Computed values

When a (0001)-oriented surface of hexagonal SnNi₃ (8.4 Å slab) is calculated with PBEsol, the surface energy is 1.7 J/m2.

We ran PBE on a (112̄0)-oriented surface of GeSi₃C₃Sn (space group P3m1) (3.4 Å slab) and found that its surface energy is 0.6 J/m2.

When a (100)-oriented surface of Si₂C (space group Imm2) (4.8 Å slab) is calculated with PBEsol (remark: doubtful: it includes the strain energy of another functional's geometry), the surface energy is 2.1 J/m2.

When a (100)-oriented surface of SnTiO₄ (space group I4̄m2) (5.7 Å slab) is calculated with SevenNet-0 (machine-learned potential), the surface energy is 0.6 J/m2.

We ran PBE on a (112̄0)-oriented surface of Ga₃PAsSb (space group P3m1) (4.1 Å slab) and found that its surface energy is 0.4 J/m2.

We ran r2SCAN on a (112̄0)-oriented surface of KO₃Cl phase II (space group R3m) (8.6 Å slab) and found that its surface energy is 0.2 J/m2.

When a (101̄1)-oriented surface of CuAu₄ (space group R3̄m) (7.6 Å slab) is calculated with PBE, the surface energy is 0.9 J/m2. Experimentally, Cu0.2Au0.8 (alloy) has a mean surface energy of 1.14 J/m² (1123 K).

When a (001)-oriented surface of rock-salt TiN (space group Fm3̄m) (16.8 Å slab) is calculated with PET-OMat-S (machine-learned potential), the surface energy is 1.1 J/m2.

When a (100)-oriented surface of NbAsP (space group C2/m) (7.9 Å slab) is calculated with PBEsol, the surface energy is 2.3 J/m2.

We ran LDA on a (001)-oriented surface of CoRuGeSi (space group P2₁) (14.1 Å slab) (remark: doubtful: it includes the strain energy of another functional's geometry) and found that its surface energy is 2.3 J/m2.

We ran PBE on a (101̄0)-oriented surface of ZnCdS₂ (space group P6₃mc) (3.5 Å slab) and found that its surface energy is 0.2 J/m2.

When a (112̄0)-oriented surface of NiPdCo (space group P3m1) (3.9 Å slab) is calculated with r2SCAN (remark: doubtful: it includes the strain energy of another functional's geometry), the surface energy is 2.0 J/m2.

We ran PBEsol on a (110)-oriented surface of NiFeB (space group Fmmm) (5.3 Å slab) and found that its surface energy is 2.8 J/m2.

We ran MACE-MPA-0 (machine-learned potential) on a (110)-oriented surface of HfV₂Si (space group Fm3̄m) (8.6 Å slab) and found that its surface energy is 1.8 J/m2.

We ran r2SCAN on a (010)-oriented surface of W₂NbTaO₈ (space group Cmm2) (3.5 Å slab) (remark: doubtful: it includes the strain energy of another functional's geometry) and found that its surface energy is 1.3 J/m2.

When a (110)-oriented surface of gamma-CuBr (11.9 Å slab) is calculated with RPBE (remark: doubtful: it includes the strain energy of another functional's geometry), the surface energy is -0.2 J/m2.

We ran PET-OMAD-S (machine-learned potential) on a (112̄0)-oriented surface of Al₄GaPAs₄ (space group R3m) (4.0 Å slab) and found that its surface energy is 0.7 J/m2.

When the (110) surface of Ir4ZnAlB4 (space group C2/m) (11.3 Å film) is calculated with PBEsol, the surface energy is 2.7 J/m2.

When a (112̄0)-oriented surface of AlCo (space group R3̄m) (6.7 Å slab) is calculated with PBEsol, the surface energy is 2.1 J/m2.

When a (110)-oriented surface of theta-Al₂O₃ (8.6 Å slab) is calculated with PBE, the surface energy is 1.8 J/m2. Experiment gives Al2O3 (phase not stated) a mean surface energy of 0.905 J/m² (polycrystal).

When a (112̄0)-oriented surface of NbHfCN (space group R3m) (4.7 Å slab) is calculated with r2SCAN+rVV10 (remark: doubtful: it includes the strain energy of another functional's geometry), the surface energy is 3.5 J/m2.

When a (100)-oriented surface of Ni₂PtFe₃ (space group Cmmm) (3.7 Å slab) is calculated with PBE, the surface energy is 2.2 J/m2.

When the (100) surface of α-PbO2-type GeO2 (space group Pbcn) (8.8 Å film) is calculated with PBE+D3 (remark: doubtful: it includes the strain energy of another functional's geometry), the surface energy is 1.7 J/m2.

When a (112̄0)-oriented surface of BiPd₂Sb (space group P6̄m2) (6.3 Å slab) is calculated with PW91 (remark: doubtful: it includes the strain energy of another functional's geometry), the surface energy is 0.7 J/m2.